According to r²SCAN+rVV10, monoclinic Ag3Te2Cl2 (C2/m, #12) has an electric field gradient Vzz at Te of 52.5 ×10²¹ V/m², an electric field gradient asymmetry η at the tellurium nucleus of 0.48, an electric field gradient Vzz at Cl of 4.19 ×10²¹ V/m², an electric field gradient asymmetry η at the chlorine nucleus of 0.35, an absolute value of eQV_zz/h at the chlorine nucleus of 8.28 MHz and a position of the highest-frequency peak in the chlorine NQR spectrum of 4.22 MHz. At the r²SCAN+rVV10 level, ZrAs2Te (Pm) shows an electric field gradient Vzz at Zr of 5.15 ×10²¹ V/m², an electric field gradient asymmetry η at the zirconium nucleus of 0.15, an absolute value of eQV_zz/h at the zirconium nucleus of 21.9 MHz, a position of the highest-frequency peak in the zirconium NQR spectrum of 6.55 MHz, an electric field gradient Vzz at Te of -6.92 ×10²¹ V/m² and an electric field gradient asymmetry η at the tellurium nucleus of 0.31. At the DFT-r2SCAN level, tetragonal SrCa2SnO (P4/mmm, #123) shows an electric field gradient Vzz at Sr of -5.57 ×10²¹ V/m², an electric field gradient asymmetry η at the strontium nucleus of 0.00, an absolute value of eQV_zz/h at the strontium nucleus of 41.1 MHz, a position of the highest-frequency peak in the strontium NQR spectrum of 6.84 MHz, an electric field gradient Vzz at Ca of -3.18 ×10²¹ V/m² and an electric field gradient asymmetry η at the calcium nucleus of 0.02. At the DFT-r2SCAN level, orthorhombic Y2Fe3Ir2B4 (Fmmm, #69) shows an electric field gradient Vzz at Y of -8.89 ×10²¹ V/m², an electric field gradient asymmetry η at the yttrium nucleus of 0.05, an electric field gradient Vzz at B of 0.80 ×10²¹ V/m², an electric field gradient asymmetry η at the boron nucleus of 0.49, an absolute value of eQV_zz/h at the boron nucleus of 0.781 MHz and a position of the highest-frequency peak in the boron NQR spectrum of 0.406 MHz. At the DFT-r2SCAN level, ZrNb6Sn6 (P6/mmm) shows an electric field gradient Vzz at Zr of -4.34 ×10²¹ V/m², an electric field gradient asymmetry η at the zirconium nucleus of 0.00, an absolute value of eQV_zz/h at the zirconium nucleus of 18.5 MHz, a position of the highest-frequency peak in the zirconium NQR spectrum of 5.54 MHz, an electric field gradient Vzz at Nb of -12.3 ×10²¹ V/m² and an electric field gradient asymmetry η at the niobium nucleus of 0.81. According to DFT-r2SCAN, orthorhombic Ca2Ni5Si4 (Fmmm, #69) has an electric field gradient Vzz at Ca of 1.64 ×10²¹ V/m², an electric field gradient asymmetry η at the calcium nucleus of 0.56, an absolute value of eQV_zz/h at the calcium nucleus of 1.62 MHz, a position of the highest-frequency peak in the calcium NQR spectrum of 0.336 MHz, an electric field gradient Vzz at Si of -4.51 ×10²¹ V/m² and an electric field gradient asymmetry η at the silicon nucleus of 0.65. At the r²SCAN+rVV10 level, tetragonal EuAl2Te4 (P4/nbm, #125) shows an electric field gradient Vzz at Eu of 4.08 ×10²¹ V/m², an electric field gradient asymmetry η at the europium nucleus of 0.00, an absolute value of eQV_zz/h at the europium nucleus of 89.1 MHz, a position of the highest-frequency peak in the europium NQR spectrum of 26.7 MHz, an electric field gradient Vzz at Te of -23.7 ×10²¹ V/m² and an electric field gradient asymmetry η at the tellurium nucleus of 0.48. According to DFT-r2SCAN, V5Ge3C (P63/mcm) has an electric field gradient Vzz at Ge of -10.9 ×10²¹ V/m², an electric field gradient asymmetry η at the germanium nucleus of 0.95, an absolute value of eQV_zz/h at the germanium nucleus of 51.5 MHz, a position of the highest-frequency peak in the germanium NQR spectrum of 7.91 MHz, an electric field gradient Vzz at C of -0.11 ×10²¹ V/m² and an electric field gradient asymmetry η at the carbon nucleus of 0.61. At the r²SCAN+rVV10 level, CaZrSe3 (Pnma) shows an electric field gradient Vzz at Ca of 0.28 ×10²¹ V/m², an electric field gradient asymmetry η at the calcium nucleus of 0.37, an absolute value of eQV_zz/h at the calcium nucleus of 0.281 MHz, a position of the highest-frequency peak in the calcium NQR spectrum of 0.059 MHz, an electric field gradient Vzz at Zr of 3.53 ×10²¹ V/m² and an electric field gradient asymmetry η at the zirconium nucleus of 0.92. At the DFT-r2SCAN level, tetragonal Nb2Mo (I4/mmm, #139) shows an electric field gradient Vzz at Nb of 0.01 ×10²¹ V/m², an electric field gradient Vzz at Mo of 0.05 ×10²¹ V/m², an electric field gradient asymmetry η at the molybdenum nucleus of 0.00, an absolute value of eQV_zz/h at the molybdenum nucleus of 0.024 MHz and a position of the highest-frequency peak in the molybdenum NQR spectrum of 0.007 MHz. At the DFT-r2SCAN level, Fe2Zn (I41/amd) shows an electric field gradient Vzz at Zn of -2.01 ×10²¹ V/m², an electric field gradient asymmetry η at the zinc nucleus of 0.14, an absolute value of eQV_zz/h at the zinc nucleus of 5.93 MHz and a position of the highest-frequency peak in the zinc NQR spectrum of 1.77 MHz. According to r²SCAN+U, rhombohedral NiPdF6 (R-3, #148) has an electric field gradient Vzz at Ni of -0.60 ×10²¹ V/m², an electric field gradient asymmetry η at the nickel nucleus of 0.00, an absolute value of eQV_zz/h at the nickel nucleus of 2.35 MHz, a position of the highest-frequency peak in the nickel NQR spectrum of 1.18 MHz, an electric field gradient Vzz at F of 22.5 ×10²¹ V/m² and an electric field gradient asymmetry η at the fluorine nucleus of 0.28. At the DFT-r2SCAN level, La3Pd2Ga2 (Pbcm) shows an electric field gradient Vzz at Pd of 17.9 ×10²¹ V/m², an electric field gradient asymmetry η at the palladium nucleus of 0.12, an absolute value of eQV_zz/h at the palladium nucleus of 286 MHz and a position of the highest-frequency peak in the palladium NQR spectrum of 85.5 MHz. According to r²SCAN+U, orthorhombic NiMn5O4(BO3)2 (Pmc21, #26) has an electric field gradient Vzz at Ni of -4.20 ×10²¹ V/m², an electric field gradient asymmetry η at the nickel nucleus of 0.06, an absolute value of eQV_zz/h at the nickel nucleus of 16.4 MHz and a position of the highest-frequency peak in the nickel NQR spectrum of 8.23 MHz. At the r²SCAN+rVV10 level, tetragonal AgCuAl2Te4 (I-4, #82) shows an electric field gradient Vzz at Te of -19.3 ×10²¹ V/m² and an electric field gradient asymmetry η at the tellurium nucleus of 0.82. At the DFT-r2SCAN level, orthorhombic Sr5CaAg2 (Immm, #71) shows an electric field gradient Vzz at Ca of -0.98 ×10²¹ V/m², an electric field gradient asymmetry η at the calcium nucleus of 0.87, an absolute value of eQV_zz/h at the calcium nucleus of 0.969 MHz, a position of the highest-frequency peak in the calcium NQR spectrum of 0.191 MHz, an electric field gradient Vzz at Ag of -2.76 ×10²¹ V/m² and an electric field gradient asymmetry η at the silver nucleus of 0.46. At the r²SCAN+rVV10 level, C14H24Cl12MnN8Nb6 (Fm-3m) shows an electric field gradient Vzz at Mn of 0.00 ×10²¹ V/m², an electric field gradient Vzz at Nb of -21.9 ×10²¹ V/m², an electric field gradient asymmetry η at the niobium nucleus of 0.00, an absolute value of eQV_zz/h at the niobium nucleus of 169 MHz, a position of the highest-frequency peak in the niobium NQR spectrum of 28.2 MHz and an electric field gradient Vzz at H of 2.73 ×10²¹ V/m². At the DFT-r2SCAN level, Sr2Cu3Sn5 (Ibam) shows an electric field gradient Vzz at Sr of 1.94 ×10²¹ V/m², an electric field gradient asymmetry η at the strontium nucleus of 0.22, an absolute value of eQV_zz/h at the strontium nucleus of 14.3 MHz and a position of the highest-frequency peak in the strontium NQR spectrum of 2.38 MHz. At the DFT-r2SCAN level, rhombohedral Cu2Co3PdSe8 (R3m, #160) shows an electric field gradient Vzz at Co of -1.96 ×10²¹ V/m², an electric field gradient asymmetry η at the cobalt nucleus of 0.50, an absolute value of eQV_zz/h at the cobalt nucleus of 19.9 MHz and a position of the highest-frequency peak in the cobalt NQR spectrum of 4.15 MHz. According to DFT-r2SCAN, orthorhombic CaLaSn4 (Cmcm, #63) has an electric field gradient Vzz at Ca of 0.66 ×10²¹ V/m², an electric field gradient asymmetry η at the calcium nucleus of 0.71, an absolute value of eQV_zz/h at the calcium nucleus of 0.654 MHz, a position of the highest-frequency peak in the calcium NQR spectrum of 0.133 MHz, an electric field gradient Vzz at La of 3.23 ×10²¹ V/m² and an electric field gradient asymmetry η at the lanthanum nucleus of 0.44. According to DFT-r2SCAN, monoclinic Ag6Au3In2 (C2/m, #12) has an electric field gradient Vzz at In of 1.27 ×10²¹ V/m², an electric field gradient asymmetry η at the indium nucleus of 0.47, an absolute value of eQV_zz/h at the indium nucleus of 23.8 MHz and a position of the highest-frequency peak in the indium NQR spectrum of 3.89 MHz. At the r²SCAN+rVV10 level, tetragonal Rb2SeBr4Cl2 (I4/mmm, #139) shows an electric field gradient Vzz at Rb of -0.39 ×10²¹ V/m², an electric field gradient asymmetry η at the rubidium nucleus of 0.00, an absolute value of eQV_zz/h at the rubidium nucleus of 1.26 MHz, a position of the highest-frequency peak in the rubidium NQR spectrum of 0.628 MHz, an electric field gradient Vzz at Se of 7.81 ×10²¹ V/m² and an electric field gradient asymmetry η at the selenium nucleus of 0.00. According to DFT-r2SCAN, tetragonal Ta2NbRu3 (P4/mmm, #123) has an electric field gradient Vzz at Ta of 7.01 ×10²¹ V/m², an electric field gradient asymmetry η at the tantalum nucleus of 0.00, an absolute value of eQV_zz/h at the tantalum nucleus of 537 MHz, a position of the highest-frequency peak in the tantalum NQR spectrum of 115 MHz, an electric field gradient Vzz at Nb of -1.59 ×10²¹ V/m² and an electric field gradient asymmetry η at the niobium nucleus of 0.00. According to DFT-r2SCAN, hexagonal Zr5GaSi3 (P63/mcm, #193) has an electric field gradient Vzz at Ga of 3.41 ×10²¹ V/m², an electric field gradient asymmetry η at the gallium nucleus of 0.00, an absolute value of eQV_zz/h at the gallium nucleus of 14.1 MHz, a position of the highest-frequency peak in the gallium NQR spectrum of 7.06 MHz, an electric field gradient Vzz at Si of -2.00 ×10²¹ V/m² and an electric field gradient asymmetry η at the silicon nucleus of 0.90.